First-principles data

1. Zr3Pd2Al7 (R-3m): r²SCAN interband part of Im ε(ω) at a photon energy of 3 eV 17, interband part of Im ε(ω) at a photon energy of 5 eV 11
2. LaCu2Zn (R3m): r²SCAN interband part of Im ε(ω) at a photon energy of 3 eV 8.5, interband part of Im ε(ω) at a photon energy of 5 eV 8.1
3. SrPt2ZnIn (I-4m2): r²SCAN interband part of Im ε(ω) at a photon energy of 3 eV 10, interband part of Im ε(ω) at a photon energy of 5 eV 4.1
4. Ti8Mo2Rh (C2/m): r²SCAN interband part of Im ε(ω) at a photon energy of 0.5 eV 92, interband part of Im ε(ω) at a photon energy of 0.75 eV 55, interband part of Im ε(ω) at a photon energy of 1 eV 43, interband part of Im ε(ω) at a photon energy of 1.25 eV 39, interband part of Im ε(ω) at a photon energy of 1.5 eV 34, interband part of Im ε(ω) at a photon energy of 2 eV 24
5. SnAsTe3 (R3m): r²SCAN+rVV10 interband part of Im ε(ω) at a photon energy of 3 eV 20, interband part of Im ε(ω) at a photon energy of 5 eV 3.2
6. Ba3Zn2In3 (Cmcm): r²SCAN interband part of Im ε(ω) at a photon energy of 0.5 eV 40, interband part of Im ε(ω) at a photon energy of 0.75 eV 27, interband part of Im ε(ω) at a photon energy of 1 eV 23, interband part of Im ε(ω) at a photon energy of 1.25 eV 21, interband part of Im ε(ω) at a photon energy of 1.5 eV 21, interband part of Im ε(ω) at a photon energy of 2 eV 14
7. Ca2ScHfSb4 (P2/m): r²SCAN+rVV10 interband part of Im ε(ω) at a photon energy of 0.5 eV 18, interband part of Im ε(ω) at a photon energy of 0.75 eV 14, interband part of Im ε(ω) at a photon energy of 1 eV 13, interband part of Im ε(ω) at a photon energy of 1.25 eV 17, interband part of Im ε(ω) at a photon energy of 1.5 eV 14, interband part of Im ε(ω) at a photon energy of 2 eV 11
8. Zr2Rh5ZnB2 (P4/mbm): r²SCAN interband part of Im ε(ω) at a photon energy of 3 eV 18, interband part of Im ε(ω) at a photon energy of 5 eV 12
9. BaW4O12 (Im-3m): r²SCAN+U interband part of Im ε(ω) at a photon energy of 0.5 eV 13, interband part of Im ε(ω) at a photon energy of 0.75 eV 2.9, interband part of Im ε(ω) at a photon energy of 1 eV 0.93, interband part of Im ε(ω) at a photon energy of 1.25 eV 0.37, interband part of Im ε(ω) at a photon energy of 1.5 eV 0.17, interband part of Im ε(ω) at a photon energy of 2 eV 0.05
10. Hf4GaC2Se (P-6m2): r²SCAN interband part of Im ε(ω) at a photon energy of 0.5 eV 42, interband part of Im ε(ω) at a photon energy of 0.75 eV 34, interband part of Im ε(ω) at a photon energy of 1 eV 28, interband part of Im ε(ω) at a photon energy of 1.25 eV 23, interband part of Im ε(ω) at a photon energy of 1.5 eV 21, interband part of Im ε(ω) at a photon energy of 2 eV 17
11. La2Pd3Al9 (Cmcm): r²SCAN interband part of Im ε(ω) at a photon energy of 0.5 eV 32, interband part of Im ε(ω) at a photon energy of 0.75 eV 28, interband part of Im ε(ω) at a photon energy of 1 eV 30, interband part of Im ε(ω) at a photon energy of 1.25 eV 33, interband part of Im ε(ω) at a photon energy of 1.5 eV 32, interband part of Im ε(ω) at a photon energy of 2 eV 27
12. Ca2InSi2 (Cmmm): r²SCAN interband part of Im ε(ω) at a photon energy of 3 eV 14, interband part of Im ε(ω) at a photon energy of 5 eV 5.0
13. VNi15Sn4 (P4/mmm): r²SCAN interband part of Im ε(ω) at a photon energy of 3 eV 11, interband part of Im ε(ω) at a photon energy of 5 eV 7.4
14. HfZr4N5 (I4/m): r²SCAN interband part of Im ε(ω) at a photon energy of 3 eV 0.67, interband part of Im ε(ω) at a photon energy of 5 eV 3.5
15. YPdSn3 (Cmmm): r²SCAN interband part of Im ε(ω) at a photon energy of 3 eV 15, interband part of Im ε(ω) at a photon energy of 5 eV 7.7
16. LaMgAg2 (R-3m): r²SCAN interband part of Im ε(ω) at a photon energy of 0.5 eV 37, interband part of Im ε(ω) at a photon energy of 0.75 eV 24, interband part of Im ε(ω) at a photon energy of 1 eV 20, interband part of Im ε(ω) at a photon energy of 1.25 eV 19, interband part of Im ε(ω) at a photon energy of 1.5 eV 19, interband part of Im ε(ω) at a photon energy of 2 eV 12
17. Fr2K(CO3)2 (C2/m): r²SCAN interband part of Im ε(ω) at a photon energy of 3 eV 0.00, interband part of Im ε(ω) at a photon energy of 5 eV 0.00
18. Mg6PtAu5 (Immm): r²SCAN interband part of Im ε(ω) at a photon energy of 0.5 eV 32, interband part of Im ε(ω) at a photon energy of 0.75 eV 21, interband part of Im ε(ω) at a photon energy of 1 eV 22, interband part of Im ε(ω) at a photon energy of 1.25 eV 27, interband part of Im ε(ω) at a photon energy of 1.5 eV 32, interband part of Im ε(ω) at a photon energy of 2 eV 12
19. La3RhIrPdSn3 (P-6): r²SCAN interband part of Im ε(ω) at a photon energy of 3 eV 15, interband part of Im ε(ω) at a photon energy of 5 eV 9.5
20. Rh7Al (Fm-3m): r²SCAN interband part of Im ε(ω) at a photon energy of 0.5 eV 147, interband part of Im ε(ω) at a photon energy of 0.75 eV 63, interband part of Im ε(ω) at a photon energy of 1 eV 49, interband part of Im ε(ω) at a photon energy of 1.25 eV 47, interband part of Im ε(ω) at a photon energy of 1.5 eV 46, interband part of Im ε(ω) at a photon energy of 2 eV 23
21. Fe2Ni (Cmcm): r²SCAN interband part of Im ε(ω) at a photon energy of 3 eV 14, interband part of Im ε(ω) at a photon energy of 5 eV 5.2
22. InSn2Bi (P4/mmm): r²SCAN+rVV10 interband part of Im ε(ω) at a photon energy of 3 eV 9.6, interband part of Im ε(ω) at a photon energy of 5 eV 1.9
23. Tc2N (P63/mmc): r²SCAN interband part of Im ε(ω) at a photon energy of 3 eV 33, interband part of Im ε(ω) at a photon energy of 5 eV 20
24. La3Rh4In4 (Immm): r²SCAN interband part of Im ε(ω) at a photon energy of 0.5 eV 67, interband part of Im ε(ω) at a photon energy of 0.75 eV 53, interband part of Im ε(ω) at a photon energy of 1 eV 36, interband part of Im ε(ω) at a photon energy of 1.25 eV 29, interband part of Im ε(ω) at a photon energy of 1.5 eV 25, interband part of Im ε(ω) at a photon energy of 2 eV 21
25. NiRhCuGe (F-43m): r²SCAN interband part of Im ε(ω) at a photon energy of 0.5 eV 38, interband part of Im ε(ω) at a photon energy of 0.75 eV 21, interband part of Im ε(ω) at a photon energy of 1 eV 22, interband part of Im ε(ω) at a photon energy of 1.25 eV 23, interband part of Im ε(ω) at a photon energy of 1.5 eV 18, interband part of Im ε(ω) at a photon energy of 2 eV 12
26. Y5Ga2Bi (I4/mcm): r²SCAN interband part of Im ε(ω) at a photon energy of 3 eV 11, interband part of Im ε(ω) at a photon energy of 5 eV 7.5
27. Sc5Sb4S (I4/mmm): r²SCAN interband part of Im ε(ω) at a photon energy of 3 eV 12, interband part of Im ε(ω) at a photon energy of 5 eV 7.2
28. Y2MgAg (Fm-3m): r²SCAN interband part of Im ε(ω) at a photon energy of 3 eV 10, interband part of Im ε(ω) at a photon energy of 5 eV 5.0
29. Sc3Ru2Pd (P4/mmm): r²SCAN interband part of Im ε(ω) at a photon energy of 3 eV 13, interband part of Im ε(ω) at a photon energy of 5 eV 12
30. NbZn2Ga (P4/mmm): r²SCAN interband part of Im ε(ω) at a photon energy of 0.5 eV 15, interband part of Im ε(ω) at a photon energy of 0.75 eV 13, interband part of Im ε(ω) at a photon energy of 1 eV 8.4, interband part of Im ε(ω) at a photon energy of 1.25 eV 8.5, interband part of Im ε(ω) at a photon energy of 1.5 eV 11, interband part of Im ε(ω) at a photon energy of 2 eV 15
31. CuAu8Si2 (Immm): r²SCAN interband part of Im ε(ω) at a photon energy of 0.5 eV 77, interband part of Im ε(ω) at a photon energy of 0.75 eV 49, interband part of Im ε(ω) at a photon energy of 1 eV 49, interband part of Im ε(ω) at a photon energy of 1.25 eV 36, interband part of Im ε(ω) at a photon energy of 1.5 eV 25, interband part of Im ε(ω) at a photon energy of 2 eV 19
32. Fe4Co (I4/m): r²SCAN interband part of Im ε(ω) at a photon energy of 3 eV 16, interband part of Im ε(ω) at a photon energy of 5 eV 5.8